Compound	Case	Theory	Remark	Specific resistance added to the clean boundary's [fΩ m²]	Specific resistance [fΩ m²]	Mean electron reflection probability [%]	Landauer conductance per area [×10¹⁵ S/m²]
P solute at the Σ9 (114)[1-10] STGB in fcc Ir	substitutional at Ir site, 0.8 solute atoms/nm²	PBEsol + spin-orbit coupling + Landauer transport	the same calculation in r2SCAN missed its lab check on pure metals' clean boundaries; a lower structure may exist; may not be converged	0.012	0.597	53.7	0.9001
grain-boundary Si in bcc W (Σ5 (001) twist)	substitutional at W site, 1.0 solute atoms/nm²	LAK + Landauer transport	the same calculation in r2SCAN missed its lab check on pure metals' clean boundaries; may not be converged	-0.24	2.05	61.6	0.3001
Mn at the Σ3 (112)[1-10] symmetric tilt grain boundary in fcc Cu	substituting for Cu, 6.39 solute atoms per nm²	PBEsol + Landauer transport	the same calculation in r2SCAN missed its lab check on pure metals' clean boundaries; what a magnetic solute adds depends strongly on the functional; may not be converged	0.236	0.341	27.8	0.8154
Al-site P in the Σ5 (210)/[001] symmetric tilt GB of NiAl with the CsCl structure	number of solute atoms per unit GB area = 2.73 nm⁻²	PBEsol + Landauer transport	the same calculation in r2SCAN missed its lab check on pure metals' clean boundaries; may not be converged	0.033	0.816	45.5	0.5573
substitutional Ni on Si sites at the (113) twin boundary in C54 TiSi<sub>2</sub>	solute loading 1.4 atoms nm⁻², a the shortest axis, c the longest	LAK + Landauer transport	the same calculation in r2SCAN missed its lab check on pure metals' clean boundaries; may not be converged	0.14	1.80	52.2	0.2892